Simulation summary

[HISS] missing O atom near the interface of amorphous Al₂O₃ with amorphous InGaZn₄O₇, 3.9 Å into the amorphous Al2O3 from interface 2, at a site bonded to 4 Al (remark: one site in one model; a nearby site is lower; a lower state of another sort isn't counted; a lower structure may be missing; the same calculation in HSE06 missed its lab check): effective Hubbard correlation energy U of the defect at charge +1 = -0.63 eV
[DFT (PBEsol)] zinc blende AlN with Zr on 6.25% of the cation sites and compensating vacancies on 2.08% of the cation sites, stress-free, one quasi-random Al44Zr3N48 cell (remark: not checked against measurements): lattice constant a = 4.416 Å
[harmonic transition-state theory on r2SCAN+rVV10//rev-vdW-DF2] dissociation of adsorbed IrF₅ into adsorbed IrF₄ and F on Ir(111) (remark: the same calculation in rev-vdW-DF2 missed its lab check on barriers; further bonds break past the saddle): log10 k_fwd (s⁻¹) at 200 °C = 7.7, log10 k_fwd (s⁻¹) at 300 °C = 8.6, log10 k_fwd (s⁻¹) at 400 °C = 9.3, log10 kb (s⁻¹ per site, unit coverages) at 300 °C = 6.3
[r2SCAN-D4//ωB97X-D3(BJ)] gaseous B(O)Me, name: methyloxoboron (remark: not checked against measurements): vertical ionization potential = 12.35 eV, AIE = 11.87 eV
[rev-vdW-DF2] substitutional F at the Ni site 1.7 Å below the Ni/Si-terminated NiSi(111) surface, axes b < a < c, F relaxes off the site (remark: this method missed its lab check on pure metals; metastable, as the impurity lies over 1 eV lower away from the site): substitution energy with F referenced to HF(g) − ½ H₂(g) and Ni to ferromagnetic bulk Ni = 2.85 eV, segregation energy relative to the equivalent site 4.0 Å below the surface (negative if this site is favored) = -0.20 eV
[DFT-LDA] P42/nmc-phase HfO₂ whose cation sites are 3.12% Sc and whose anion sites are 1.56% H, stress-free, one quasi-random Hf31ScO63H cell (remark: not checked against measurements): calculated band-gap energy (counting any defect levels) = 4.2 eV
[optB88-vdW//r2SCAN+rVV10] clean (110) surface of molybdenum, bis(acetylacetonato)dioxomolybdenum adsorbed on a full inhibitor layer of aniline (bound by aniline → C6H6N* + ½ H2; 2.6 per nm²), less one molecule per cell,, 1.54 nm² cell (remark: not checked against measurements): molecular adsorption energy (negative if bound) = -5.10 eV
[rev-vdW-DF2] CH adlayer on the Al-terminated θ-CuAl₂(001) surface, 1.46 nm² cell (remark: not checked against measurements; the surface itself rearranges): E_f per adsorbate at 2.7 nm⁻² (average, referenced to CH₄(g) and H₂(g)) = 0.64 eV, E_f per adsorbate at 5.5 nm⁻² (average, referenced to CH₄(g) and H₂(g)) = 0.61 eV, E_f per adsorbate at 6.2 nm⁻² (average, referenced to CH₄(g) and H₂(g)) = 0.73 eV, E_f per adsorbate at 6.8 nm⁻² (average, referenced to CH₄(g) and H₂(g)) = 0.80 eV, E_f per adsorbate at 8.2 nm⁻² (average, referenced to CH₄(g) and H₂(g)) = 0.93 eV, E_f per adsorbate at 8.9 nm⁻² (average, referenced to CH₄(g) and H₂(g)) = 1.00 eV
[r2SCAN+rVV10 with PBEsol's Born charges and ε∞] anatase-phase TiO₂ with 2 Y substituted for Ti and 1 O atom removed in a cell of 16 formula units, lowest arrangement found, stress-free, space group P1, the ideal anatase cell's axes a ≤ b, single domain at 0 K and fixed strain (remark: this method missed its lab check; the anatase cell is probably only metastable; functionals disagree on whether it's polar; the cell is polar, so this may be a frozen ferroelectric's response): isotropic average of the static dielectric tensor = 41.2, static dielectric constant along a = 53.1, static permittivity εb = 44.3, static dielectric constant along c = 26.2
[ωB97M-V//ωB97X-D3(BJ)] gaseous MoCpH(CO)3, name: tricarbonyl(cyclopentadienyl)hydridomolybdenum (remark: not checked against measurements; far from the other functionals): AEA (anion rearranges) = 0.14 eV
[HSE06 hybrid DFT] vacancy-compensated Sr-doped Pca2₁ ZrO₂, Sr on 6.25% of cation sites and vacancies on 3.12% of O sites, stress-free, one quasi-random Zr30Sr2O62 cell, single domain, axis 1 the long one and 3 along the polarization as counted from fluorite (remark: not checked against measurements): elastic constant C44 = 82 GPa, elastic constant C55 = 63 GPa, elastic constant C66 = 92 GPa
[LAK on r2SCAN geometries] amorphous In-Zn oxide (In:Zn = 1:1), In atom (bonded to 5 O; 3.69 Å from the defect) at interstitial H (charge -1; as H on metal; nearest metals Zn at 1.7 Å, In at 1.8 Å, Zn at 2.7 Å, Zn at 2.8 Å and Zn at 2.8 Å) (remark: such values missed their lab check, which had only other elements; a learned potential made the glass; usually not the lowest form at this charge; the sign means little, as η is near 1): ¹¹⁵In quadrupole coupling C_Q (eQV_zz/h) = 254 MHz
[r2SCAN ΔSCF on r2SCAN+rVV10 geometries] clean (100) surface of silicon with p(2×2) ordering of buckled dimers, surface Si atom (bonded to 4 Si; 1.5 Å below the surface's top heavy atom; one of 8 alike): Si 2p3/2 CEBE (vs. vacuum, calibrated to one measured line) = 104.27 eV, ΔBE(Si 2p3/2) vs. the substrate peak = 0.03 eV, initial-state contribution to the Si 2p3/2 core-level shift relative to the substrate peak = 0.08 eV, ΔBE_final(Si 2p3/2) vs. substrate peak = -0.05 eV
[HSE06 hybrid DFT] Si2N2O (Cmc21), vacancy of N, charge -2, spin 1/2, about C1 symmetry, nucleus: N with 3 Si at 1.70 to 1.80 Å, 3.88 Å from the atom with the most spin: isotropic part of the nitrogen-14 hyperfine tensor = 27.3 MHz, nitrogen-14 anisotropic hyperfine parameter (A∥ − a)/2 = 1.53 MHz, e²Qq/h (¹⁴N) = -2.19 MHz, EFG asymmetry (Vxx − Vyy)/Vzz = 0.08, local spin population from Voronoi analysis = 0.046 electrons, s-orbital spin population in the atom's PAW sphere = 0.009 electrons
[r2SCAN meta-GGA] titanium nitride (Fm3̄m), in tension along [100], other stresses relaxed: minimum eigenvalue of the acoustic tensor at 7.5% tensile strain = 126.6 GPa
[r2SCAN on r2SCAN+rVV10 geometries] wurtzite AlN with Si replacing Al at the 180° domain wall on (101̄0), the zigzag inversion boundary IDB*, at +2% biaxial strain across the polar axis, charge +1, one defect per 93 Å² of wall (remark: not checked against measurements; uncorrected for its images' field, which can attract the wall): defect–wall interaction energy, with attraction counted as positive = 0.078 eV, absolute energy difference between the two domains = 0.000 eV
[r2SCAN + spin-orbit coupling + a Boltzmann size-effect model] CaCu4In (F-43m), averaged over orientations, single crystal with fully diffuse surfaces (remark: not checked against measurements; its bulk resistivity comes from a calculation that missed its lab check): electrical resistivity as a 5 nm thin film at 295 K = 26.8 μΩ-cm, electrical resistivity as a 10 nm thin film at 295 K = 20.7 μΩ-cm, electrical resistivity as a 20 nm thin film at 295 K = 17.5 μΩ-cm, electrical resistivity as a 50 nm thin film at 295 K = 15.6 μΩ-cm
[PBE0-D3(BJ)//ωB97X-D3(BJ)] gas-phase dissociative electron attachment e⁻ + GeCp(OH) → Ge(OH)⁻ + Cp (remark: not checked against measurements): thermochemical reaction threshold ΔE(0 K) = 2.15 eV
[DFT (PBEsol)] Pca2_1 ZrO₂:(Al,Ga) with 6.25% Al and 6.25% Ga on the cation sublattice and 3.12% charge-compensating V_O on the O sublattice, stress-free, one quasi-random Zr28Al2Ga2O62 cell, single domain, axis 1 the long one and 3 along the polarization as counted from fluorite (remark: not checked against measurements; the polar phase is strongly distorted): piezoelectric coefficient d33 = -2.4 pm/V, piezoelectric coefficient d31 = 2.3 pm/V, piezoelectric coefficient d32 = -4.0 pm/V, piezoelectric coefficient d15 = -1.7 pm/V, piezoelectric coefficient d24 = 17.8 pm/V, substrate-clamped piezoelectric response d33,f along c = -3.49 pm/V
[PBE0-D3(BJ)//ωB97X-D3(BJ)] the gas-phase dissociative electron attachment e⁻ + CoCl → Co + Cl⁻ (remark: not checked against measurements; the double hybrid and the other functionals disagree): thermochemical reaction threshold ΔE(0 K) = 0.36 eV
[rev-vdW-DF2 on r2SCAN+rVV10 geometries] SiO₂ (amorphous, low density), one Kr atom, at one cell's lowest site, centred 3.42 Å from the nearest atom of the undisturbed glass, closest contact Kr to O 3.44 Å (remark: not checked against measurements; the glass is a bond-switching model): energy of solution from the gas phase (negative if energetically favourable) = -0.23 eV
[r2SCAN+rVV10 with PBEsol's Born charges and ε∞] La-doped rutile TiO₂ with 1 La replacing Ti and 1 interstitial Li per 8 formula units, lowest arrangement found, stress-free, space group P1, the ideal rutile cell's axes a ≤ b, single domain at 0 K and fixed strain (remark: this method missed its lab check; the rutile cell is partly reconstructed; the cell is polar, so this may be a frozen ferroelectric's response; undoped rutile TiO2 comes out much too soft): isotropic average of the static dielectric tensor = 36.9, static dielectric constant along a = 26.9, static permittivity εb = 28.9, static dielectric constant along c = 54.7
[r2SCAN meta-GGA] β-silicon nitride, lithium substitutional on silicon (Li(Si)), charge -3: smallest eigenvalue of the on-site force-constant matrix of Li = 7.5 eV/Å², on-site force constant of Li along the intermediate principal axis = 8.7 eV/Å², on-site force constant of Li along the stiffest direction = 10.0 eV/Å²
[PBEsol (partly with r2SCAN force constants) + T-matrix and Boltzmann transport] α-Ga2O3 (R-3c), Na on Ga's site, charge -2, no free-carrier scattering, 1e20 defects/cm³, averaged over directions (remark: the same calculation in r2SCAN missed its lab check on dopants that give free carriers): lattice thermal conductivity κL at 300 K in the mass-only approximation for defect scattering = 14.9 W/m-K